DFT results

Compound, Symmetry, Case, Method, Remark, Result
2H-MoTe2, "P6_3/mmc, no. 194", under uniaxial strain of -1% in the [11-20] direction, r2SCAN+rVV10, -, frequency of the lowest Γ-point optical mode (negative values denote imaginary frequencies) 23.58 cm⁻¹
NiMoSi, "F-43m, no. 216", -, DFT (PBEsol), -, calculated density 7.139 g/cm3; mean nearest-neighbour distance 2.399 Å; cell length a 5.540 Å; ⟨d⟩ from the Mo site to its 4 NNs 2.399 Å
CSiO4, "I4_1md, no. 109", -, mBJ, -, effective mass of electrons 0.49 m₀
NbAlO4, "P-4m2, no. 115", at p = 8 GPa, DFT (PBE), doubtful, direction-averaged hole mass mh (harmonic mean) 1.066 m₀